DFT results

process ReBr₅(g) + e⁻ → ReBr₄(g) + Br⁺(g) + 2e⁻ / ωB97M-V//ωB97X-D3(BJ) (remark: not checked against measurements; far from the other functionals) / thermochemical threshold energy at 0 K 13.53 eV
process C₂F₅COF(g) + e⁻ → CF₃CFCFO(g) + F⁺(g) + 2e⁻, parent molecule: pentafluoropropionyl fluoride / PBE0-D3(BJ)//ωB97X-D3(BJ) / thermochemical threshold energy at 0 K 21.81 eV
gas-phase dissociative electron attachment e⁻ + HNEt2 → CH3CH2NHCH2CH2⁻ + H, parent molecule: diethylamine / CCSD(T)//ωB97X-D3(BJ) (remark: not checked against measurements) / thermochemical threshold energy at 0 K 4.01 eV
MoClBr₃⁺ formation from gas-phase MoCl₂Br₃ (e⁻ + MoCl₂Br₃ → MoClBr₃⁺ + Cl + 2e⁻) / PBE0-D3(BJ)//ωB97X-D3(BJ) (remark: not checked against measurements) / thermochemical threshold energy at 0 K 10.33 eV
process TaOBr(g) + e⁻ → TaO(g) + Br⁺(g) + 2e⁻ / PBE0-D3(BJ)//ωB97X-D3(BJ) (remark: not checked against measurements; a ground state's spin is unsure) / thermochemical threshold energy at 0 K 15.66 eV
process OsCl₃(g) + e⁻ → OsCl₂(g) + Cl⁺(g) + 2e⁻ / B2GP-PLYP-D3(BJ)//ωB97X-D3(BJ) (remark: not checked against measurements) / thermochemical threshold energy at 0 K 16.01 eV
dissociative electron attachment to gas-phase InFI yielding I⁻ and InF / r²SCAN-D4//ωB97X-D3(BJ) (remark: not checked against measurements) / thermochemical threshold energy at 0 K -2.06 eV
process RuOI(g) + e⁻ → RuI(g) + O⁺(g) + 2e⁻ / ωB97M-V//ωB97X-D3(BJ) (remark: not checked against measurements; a ground state's spin is unsure) / thermochemical threshold energy at 0 K 18.18 eV
the gas-phase ion-pair formation e⁻ + AuI → Au⁺ + I⁻ + e⁻ / PBE0-D3(BJ)//ωB97X-D3(BJ) (remark: not checked against measurements; includes a large, rough spin-orbit shift) / thermochemical threshold energy at 0 K 8.65 eV
gas-phase ion-pair formation e⁻ + CF3C≡CF → CF3⁺ + C2F⁻ + e⁻, parent molecule: tetrafluoropropyne / PBE0-D3(BJ)//ωB97X-D3(BJ) (remark: not checked against measurements) / thermochemical threshold energy at 0 K 11.32 eV
the gas-phase dissociative electron attachment e⁻ + Zr(OEt)2 → Zr(OEt)⁻ + OEt / ωB97M-V//ωB97X-D3(BJ) (remark: not checked against measurements; a ground state's spin is unsure; spin-contaminated; a structure keeps a stray imaginary mode) / thermochemical threshold energy at 0 K 4.49 eV
dissociative ionization of gaseous PbI₄ by electron impact to give rearranged PbI₃⁺, neutral I and 2 outgoing electrons / r²SCAN-D4//ωB97X-D3(BJ) (remark: not checked against measurements) / thermochemical threshold energy at 0 K 9.41 eV
gas-phase ion-pair formation e⁻ + Al(MeCp)Me → Al(MeCp)⁺ + CH3⁻ + e⁻ / B2GP-PLYP-D3(BJ)//ωB97X-D3(BJ) (remark: not checked against measurements) / thermochemical threshold energy at 0 K 8.48 eV
gas-phase dissociative electron attachment e⁻ + HfCp2(NH2)2 → HfCp(NH2)2 + Cp⁻ / ωB97M-V//ωB97X-D3(BJ) (remark: not checked against measurements) / thermochemical threshold energy at 0 K 2.25 eV
process SeH(CF₃)(g) + e⁻ → Se(CF₃)(g) + H⁺(g) + 2e⁻ / PBE0-D3(BJ)//ωB97X-D3(BJ) (remark: not checked against measurements) / thermochemical threshold energy at 0 K 16.86 eV
gas-phase dissociative electron attachment e⁻ + P(NMe2)3 → P(NMe2)2 + NMe2⁻ / PBE0-D3(BJ)//ωB97X-D3(BJ) (remark: not checked against measurements) / thermochemical threshold energy at 0 K 2.38 eV
process SnHF₂(g) + e⁻ → SnHF(g) + F⁺(g) + 2e⁻ / ωB97M-V//ωB97X-D3(BJ) (remark: not checked against measurements) / thermochemical threshold energy at 0 K 20.91 eV
reaction SiHCl₂I(g) + e⁻ → SiHCl₂⁺(g) + I⁻(g) + e⁻ / B2GP-PLYP-D3(BJ)//ωB97X-D3(BJ) (remark: not checked against measurements) / thermochemical threshold energy at 0 K 7.97 eV
the gas-phase dissociative ionization e⁻ + AlBr3(SMe2) → AlBr2(SMe2) + Br⁺ + 2 e⁻ / PBE0-D3(BJ)//ωB97X-D3(BJ) (remark: not checked against measurements) / thermochemical threshold energy at 0 K 16.14 eV
gas-phase electron-impact dissociative ionization Ni(CO)₄ + e⁻ → CO⁺ + Ni(CO)₃ + 2e⁻ / B2GP-PLYP-D3(BJ)//ωB97X-D3(BJ) (remark: not checked against measurements) / thermochemical threshold energy at 0 K 15.69 eV
gas-phase ion-pair formation e⁻ + BMe(OMe) → BMe⁺ + OCH3⁻ + e⁻ / CCSD(T)//ωB97X-D3(BJ) (remark: not checked against measurements) / thermochemical threshold energy at 0 K 11.92 eV
dissociative electron attachment to gas-phase NFCl yielding Cl⁻ and NF / r²SCAN-D4//ωB97X-D3(BJ) (remark: not checked against measurements) / thermochemical threshold energy at 0 K -1.45 eV
the gas-phase ion-pair formation e⁻ + W(iPr)Cl5 → WCl5⁻ + iPr⁺ + e⁻ / ωB97M-V//ωB97X-D3(BJ) (remark: not checked against measurements; far from the other functionals) / thermochemical threshold energy at 0 K 4.35 eV
gas-phase DEA channel Ti(OH) + e⁻ → Ti⁻ + OH / CCSD(T)//ωB97X-D3(BJ) (remark: not checked against measurements; a ground state's spin is unsure) / thermochemical threshold energy at 0 K 4.46 eV